DFT results

With r²SCAN+rVV10, we obtain for the band of the Ge-H stretch of GeH bonded to Ge and two Si (one mode per cell) at the reacting site after the step AsH3(g) → AsH2* + H* (at the two atoms of one dimer (bare Ge and bare Ge)) on (001) face of silicon (2×1 structure, rest of the surface covered with H) (2.4 nm² surface cell) (remark: not checked against measurements; this method's intensities are noisy on Si and Ge, and weak ones by twofold or more; the product may have lower forms) an I_IR per cell (E ⊥ surface) of 22 km/mol. With GGA-PBEsol, we obtain for the band of the antisymmetric N-H stretch of hydrogen-bonded NH2 bonded to Si (the lower in wavenumber of 2 such; 3 modes per cell) at the reacting site after the step N-MoF5* + N2H4 → N-MoF4(NHNH2)* + HF (earlier: MoF6 binds at N-H and loses F as HF; one surface proton had also moved) on β-Si3N4(0001) with 6.0 NH2 and 6.0 NH per nm² (1.5 nm² cell) (remark: not checked against measurements; the product may have lower forms; rough, from few k-points) an IR band intensity per simulation cell (sum over both field directions parallel to the surface) of 430 km/mol. Calculations on the band of the O-H stretch of OH bonded to Si (the lower in wavenumber of 2 such; one mode per cell) at the reacting site after the step O-H* + SiH2I2 → O-SiH2I* + HI on α-cristobalite SiO2(101) with 4.9 single silanols per nm² (1.6 nm² cell) with GGA-PBEsol (remark: not checked against measurements; the product may have lower forms) yield an I_IR per cell (E ⊥ surface) of 180 km/mol. With r²SCAN+rVV10, we obtain for the band of the S-C stretch of CH2 bonded to C and S (mixed with the rock of CH3 bonded to C; skeletal bend at Hf bonded to six O and S; one mode per cell) at the reacting site after the step OH* + EtSH → SEt* + H2O on hydroxylated monoclinic HfO2(-111) slab carrying 2.3 bridging and 2.3 terminal OH groups per square nanometer (1.3 nm² surface cell) (remark: not checked against measurements; the product may have lower forms) an I_IR per cell (E ⊥ surface) of 0.1 km/mol.